Calculated properties

LaBrI2 (space group P21/m, monoclinic)
functional: HSE06 hybrid DFT
CBM effective mass: 1.07 m_0

HfSnPtS6 (space group P3m1)
functional: r2SCAN meta-GGA
CBM effective mass: 0.53 m_0

InAl3AsSb3 (space group R3m)
functional: HSE06 hybrid DFT
CBM effective mass: 0.10 m_0

ordered Rb0.2K0.8F (space group C2/m, monoclinic)
functional: GGA-PBEsol
CBM effective mass: 0.52 m_0

Au2GeSSe2 (space group Cmc21, orthorhombic)
functional: rev-vdW-DF2
remark: doubtful
CBM effective mass: 0.59 m_0

ordered Al2Sn0.5Si0.5Se (space group I-4, tetragonal)
functional: r2SCAN meta-GGA
CBM effective mass: 0.36 m_0

Ge2Sb2S2Te3 (space group R3m, rhombohedral)
functional: OFR2
CBM effective mass: 0.26 m_0

GaAl2BN4 (space group I-4, tetragonal)
functional: SOGGA
CBM effective mass: 0.46 m_0

Al2NP (space group Pmc21, orthorhombic)
functional: DFT-LDA
CBM effective mass: 0.26 m_0

KPbSb (space group P63mc)
functional: LAK
CBM effective mass: 0.26 m_0

Ga2Si2O7 (space group Fd-3m, cubic)
functional: r2SCAN meta-GGA
CBM effective mass: 0.31 m_0

LaSc2InN4 (space group I4/mmm, tetragonal)
functional: r2SCAN meta-GGA
CBM effective mass: 0.38 m_0